DFT results

We ran AM05 on the point defect Hf(Ta) (site 1 of 2) in TaTiC in R3m (1 out of 8) (remark: doubtful: it includes the strain energy of another functional's geometry) and found that its energy of substitution is -0.1 eV.
When Sr₆N₂OF₃ in C2/m is calculated with HSE06, the computed bandgap is 0.0 eV.
We ran r2SCAN+rVV10 on the (100) surface of LaCoGeN in P4/nmm (3.8 Å film) and found that its magnetic moment is 0.2 Bohr magnetons per atom.
We ran PBEsol on the (112̄0) surface plane of AuMg₂Ba in R3m (t_film = 9.6 Å) and found that its work function is 3.0 eV.
When Rb4CuAu3O8 in Cm is calculated with HSE06, the E_f is -0.8 eV/atom.
We ran MACE-MPA-0 (machine-learned potential) on TiGaO3 in R3c and found that its mixing enthalpy with respect to R3̄c Ga₂O₃ and R3̄c Ti₂O₃ is 84.50 meV per atom.
We ran r2SCAN on the (11-20) surface of MgPb2S3 in P-3m1 (12.0 Å film) (remark: doubtful: the cells may differ in a second way, such as a distortion that only some of them made, so their differences needn't come from the stated change) and found that its IP is 5.2 eV.
We ran r2SCAN+rVV10 on Ga₇N₄P₃ in Cm and found that its computed occupied-unoccupied gap is 0.000 eV.
We ran vdW-DF3-opt1 on the point defect W(Mo) in MoTi₂Si₂ in P4/mbm (1 out of 6) and found that its average DOS within approximately ±0.4 eV of the Fermi level is 0.507 states/eV per atom.
We ran MS-PBEl on MnCu₂SiS₄ in Pmn2₁ and found that its computed max. energy gap near EF is 1.215 eV and its computed occupied-unoccupied gap is 1.215 eV.
When the neutral point defect Arᵢ in Sc₈CS₄ in R3̄m (26-atom supercell) is calculated with HSE06, the average DOS within approximately ±0.4 eV of the Fermi level is 0.414 states/eV per atom.
When GaHf₂C in P6₃/mmc is calculated with r2SCAN, the cell length a is 3.279 angstrom, the c-axis length is 13.92 angstrom, the D_calc is 11.24 g cm⁻³, the average distance from each atom to its closest neighbor is 2.432 angstrom and the separation of the closest pair of atoms is 2.266 angstrom.
We ran r2SCAN on the (100) surface of BaMgBiF in P4/nmm (11.6 Å film) and found that its surface energy is 0.6 J m-2.
We ran PBEsol on the point defect Sb(Se) (site 2 of 2) in ZnCdSeTe in I2₁2₁2₁ (1 out of 8) (remark: doubtful) and found that its energy of substitution is 1.8 eV.
When GeO₂ (germanium dioxide) in Pnma is calculated with HSE06, the computed bandgap is 5.1 eV. When GeO2 (rutile, P42/mnm) is measured, the optical gap is 5.35 eV (direct-allowed transition).
We ran HISS on a neutral O interstitial in W2Pt3Pd in Pmm2 (36-atom cell) and found that its average DOS within approximately ±0.4 eV of the Fermi level is 0.385 states/eV per atom.